barium yttrium copper fluoride (Ba2YCu2F11) (#145)
functional: r2SCAN
electron DOS effective mass: 20 m0
NC (300 K): 2.3e+21 per cm³
splitting between the lowest CB and the next like-spin CB: 0.00 eV
absolute energy difference between the majority- and minority-spin conduction band edges: 0.09 eV
effective hole mass for density of states calculations: 14 m0
effective DOS Nv (T = 300 K): 1.4e+21 per cm³

Li2Tl2NpTe4 (C2/m)
functional: r²SCAN+rVV10
electron DOS effective mass: 6.1 m0
NC (300 K): 3.8e+20 per cm³
splitting between the lowest CB and the next like-spin CB: 0.01 eV
mh*: 1.2 m0
effective hole mass for density of states calculations: 1.8 m0
effective DOS Nv (T = 300 K): 6e+19 per cm³